DFT results

Within r2SCAN+rVV10, BaSnP [No. 129] is found to have a mean Ba Bader volume of 27.7 Å^3, a mean Sn Bader volume of 33.0 Å^3 and a mean P Bader volume of 35.7 Å^3.
Zr6CuC4 [No. 63] was studied in r2SCAN meta-GGA, where its mean Zr Bader volume equals 13.6 Å^3, its mean Cu Bader volume equals 23.2 Å^3 and its mean C Bader volume equals 15.0 Å^3.
Within r2SCAN meta-GGA, TaV6Mo5 [Cmmm] is found to have a mean Ta Bader volume of 17.3 Å^3, a mean V Bader volume of 11.0 Å^3 and a mean Mo Bader volume of 18.1 Å^3.
Cu3Al2 [No. 166] was studied in r2SCAN meta-GGA, where its mean Cu Bader volume equals 15.3 Å^3 and its mean Al Bader volume equals 8.5 Å^3.
Nb2RhAu2 [No. 71] was studied in r2SCAN meta-GGA, where its mean Nb Bader volume equals 13.9 Å^3, its mean Rh Bader volume equals 17.6 Å^3 and its mean Au Bader volume equals 18.8 Å^3.
RbBa2(N3)5 [No. 13] was studied in r2SCAN meta-GGA, where its mean Rb Bader volume equals 26.0 Å^3, its mean Ba Bader volume equals 24.6 Å^3 and its mean N Bader volume equals 14.1 Å^3.
La3YSn2 [Ibam] was studied in r2SCAN meta-GGA, where its mean La Bader volume equals 28.9 Å^3, its mean Y Bader volume equals 22.5 Å^3 and its mean Sn Bader volume equals 45.9 Å^3.
Within r2SCAN meta-GGA, Zr3In [No. 139] is found to have a mean Zr Bader volume of 20.6 Å^3 and a mean In Bader volume of 28.5 Å^3.
Sc3Ni4Ga2 [No. 12] was studied in r2SCAN meta-GGA, where its mean Sc Bader volume equals 11.4 Å^3, its mean Ni Bader volume equals 17.4 Å^3 and its mean Ga Bader volume equals 17.4 Å^3.
MnFe2Ni [No. 139] was studied in r2SCAN meta-GGA, where its mean Mn Bader volume equals 11.0 Å^3, its mean Fe Bader volume equals 11.7 Å^3 and its mean Ni Bader volume equals 12.6 Å^3.
Hg2Mn2SF6 [Fd-3m] was studied in r2SCAN+U, where its mean Hg Bader volume equals 19.7 Å^3, its mean Mn Bader volume equals 10.1 Å^3, its mean S Bader volume equals 20.8 Å^3 and its mean F Bader volume equals 14.4 Å^3.
YCu4ZnGa2 [No. 166] was studied in r2SCAN meta-GGA, where its mean Y Bader volume equals 15.9 Å^3, its mean Cu Bader volume equals 15.2 Å^3, its mean Zn Bader volume equals 12.1 Å^3 and its mean Ga Bader volume equals 16.4 Å^3.
Sm4Si2O7Se3 [No. 141] was studied in r2SCAN meta-GGA, where its mean Sm Bader volume equals 16.1 Å^3, its mean Si Bader volume equals 2.8 Å^3, its mean O Bader volume equals 13.7 Å^3 and its mean Se Bader volume equals 30.1 Å^3.
Within r2SCAN meta-GGA, V2MnCoIr2Al2 [No. 115] is found to have a mean V Bader volume of 9.4 Å^3, a mean Mn Bader volume of 12.5 Å^3, a mean Co Bader volume of 13.6 Å^3, a mean Ir Bader volume of 25.0 Å^3 and a mean Al Bader volume of 5.3 Å^3.
Within r2SCAN+rVV10, C12H9Br2NO2S [No. 2] is found to have a mean C Bader volume of 10.6 Å^3, a mean H Bader volume of 6.1 Å^3, a mean O Bader volume of 17.3 Å^3, a mean N Bader volume of 13.9 Å^3, a mean S Bader volume of 5.6 Å^3 and a mean Br Bader volume of 36.8 Å^3.
ZnGa6Al12 [R-3] was studied in r2SCAN meta-GGA, where its mean Zn Bader volume equals 17.9 Å^3, its mean Ga Bader volume equals 20.6 Å^3 and its mean Al Bader volume equals 15.7 Å^3.
Hf2TiPd4P4 [No. 6] was studied in r2SCAN meta-GGA, where its mean Hf Bader volume equals 12.8 Å^3, its mean Ti Bader volume equals 10.1 Å^3, its mean Pd Bader volume equals 17.0 Å^3 and its mean P Bader volume equals 18.3 Å^3.
Cm2O2Se [No. 164] was studied in r2SCAN meta-GGA, where its mean atomic basin volume of curium from Bader analysis equals 18.3 Å^3, its mean O Bader volume equals 14.0 Å^3 and its mean Se Bader volume equals 29.6 Å^3.
Within r2SCAN meta-GGA, Ca2RuP4 [No. 14] is found to have a mean Ca Bader volume of 13.7 Å^3, a mean Ru Bader volume of 16.3 Å^3 and a mean P Bader volume of 22.9 Å^3.
La2YSn2 [No. 127] was studied in r2SCAN meta-GGA, where its mean La Bader volume equals 27.1 Å^3, its mean Y Bader volume equals 27.2 Å^3 and its mean Sn Bader volume equals 39.5 Å^3.
Within r2SCAN meta-GGA, Mn5Ga [No. 65] is found to have a mean Mn Bader volume of 14.1 Å^3 and a mean Ga Bader volume of 17.4 Å^3.
Cs2SrCu2I6 [C2/m] was studied in r2SCAN+rVV10, where its mean Cs Bader volume equals 43.3 Å^3, its mean Sr Bader volume equals 20.1 Å^3, its mean Cu Bader volume equals 17.2 Å^3 and its mean I Bader volume equals 53.2 Å^3.
Within r2SCAN meta-GGA, CaZn8 [No. 139] is found to have a mean Ca Bader volume of 12.8 Å^3 and a mean Zn Bader volume of 16.7 Å^3.
Within r2SCAN meta-GGA, Y3Sc2 [No. 166] is found to have a mean Y Bader volume of 30.0 Å^3 and a mean Sc Bader volume of 28.6 Å^3.
Within r2SCAN meta-GGA, Li2SnSiS4 [Cm] is found to have a mean Li Bader volume of 3.9 Å^3, a mean Sn Bader volume of 25.8 Å^3, a mean Si Bader volume of 5.7 Å^3 and a mean S Bader volume of 32.2 Å^3.
Ba2CoCl6 [No. 14] was studied in r2SCAN+U+rVV10, where its mean Ba Bader volume equals 25.6 Å^3, its mean Co Bader volume equals 10.6 Å^3 and its mean Cl Bader volume equals 28.6 Å^3.
C14H10N4S2 [P21/c] was studied in r2SCAN+rVV10, where its mean C Bader volume equals 10.1 Å^3, its mean H Bader volume equals 5.9 Å^3, its mean N Bader volume equals 13.3 Å^3 and its mean S Bader volume equals 27.3 Å^3.
LaInGaSn [No. 47] was studied in r2SCAN meta-GGA, where its mean La Bader volume equals 22.9 Å^3, its mean In Bader volume equals 26.0 Å^3, its mean Ga Bader volume equals 23.9 Å^3 and its mean Sn Bader volume equals 29.6 Å^3.
Within r2SCAN+U, Sr2YAlCr2O7 [No. 46] is found to have a mean Sr Bader volume of 16.6 Å^3, a mean Y Bader volume of 12.2 Å^3, a mean Al Bader volume of 3.6 Å^3, a mean Cr Bader volume of 10.5 Å^3 and a mean O Bader volume of 14.3 Å^3.
Within r2SCAN meta-GGA, BaRh(BO3)2 [No. 148] is found to have a mean Ba Bader volume of 24.3 Å^3, a mean Rh Bader volume of 10.8 Å^3, a mean B Bader volume of 1.7 Å^3 and a mean O Bader volume of 14.2 Å^3.
Within r2SCAN meta-GGA, AgCrIrO6 [No. 163] is found to have a mean Ag Bader volume of 15.1 Å^3, a mean Cr Bader volume of 6.6 Å^3, a mean Ir Bader volume of 10.8 Å^3 and a mean O Bader volume of 11.6 Å^3.
Within r2SCAN+rVV10, SrPa2Se6 [No. 162] is found to have a mean Sr Bader volume of 20.9 Å^3, a mean Pa Bader volume of 20.0 Å^3 and a mean Se Bader volume of 37.8 Å^3.